First-principles data

zinc-blende AlN, +1.2% shear strain between [001] and [110] / HSE06 / theoretical band gap 4.50 eV [experiment: unstrained AlN (zincblende, F-43m): band gap = 5.4 eV (298 K)]
ZrAg2Cl6 (space group R-3) / HSE06+D3(BJ) / theoretical band gap 4.06 eV
CsBr2 (space group C2/m), on the lattice of FrBr2 / B1WC / theoretical band gap 3.19 eV
Mn2CdSi (space group P4/mmm) / PBEsol / theoretical band gap 0.00 eV
Ge3Sn (space group P-6m2) / HISS+SOC / theoretical band gap 0.00 eV
VNO2F6 (space group Cmmm) / HSE06+D3(BJ) / theoretical band gap 5.21 eV
SnPbSe2 (space group R3m) / r²SCAN / theoretical band gap 0.69 eV
AgCuMg2Cs2Se4 (space group C2/m) / LDA / theoretical band gap 2.02 eV
CaF2-type CoSi2, +1% biaxial strain in the (111) plane / HSE06 / theoretical band gap 0.00 eV
SnPb4Se2Te3 (space group R3m) / HSE06 / theoretical band gap 0.70 eV
In2ScN3 (space group P-3m1) / LDA / theoretical band gap 1.10 eV
In6GaAlSb8 (space group R3m) / SG4 / theoretical band gap 0.00 eV
Lu10PN (space group P2/m) / r²SCAN / theoretical band gap 0.00 eV
BiInAg2Cl6 (space group R3), on the lattice of Na2InBiCl6 / DD-RSH-CAM / theoretical band gap 4.57 eV
Al2B6N5P3 (space group P3m1) / PBEsol (remark: doubtful: the gap is so narrow that the bands may be crossed or inverted) / theoretical band gap 0.02 eV
SnAl2Ag3Sr6 (space group C2) / HSE06 (remark: doubtful: it relaxed to a cell whose proportions differ from the given one's by over 8%) / theoretical band gap 0.00 eV
Ta5Ru (space group C2/m) / r2SCAN+rVV10 / theoretical band gap 0.00 eV
In2NaI3 (space group Immm), -4.5% biaxial strain in the (010) plane / HSE06 / theoretical band gap 1.85 eV
TiZrSnS2Se4 (space group Cm) / HSE06+D3(BJ) / theoretical band gap 0.77 eV
In3AlSb2As2 (space group R3m), -2.4% biaxial strain in the (0001) plane / HSE06 / theoretical band gap 0.00 eV
Y3GaN (space group Pm-3m) / r2SCAN-L / theoretical band gap 0.00 eV
Sn2ZrHfS8 (space group Cm) / LDA / theoretical band gap 0.95 eV
chalcostibite CuSbS2, -1.2% biaxial strain in the (100) plane / HSE06 / theoretical band gap 1.58 eV [experiment: CuSbS2 (Pnma): optical gap = 1.5 eV (surface oxidised to antimony oxide, optical measurements)]
YInSc2N4 (space group R3m) / MS2 / theoretical band gap 1.01 eV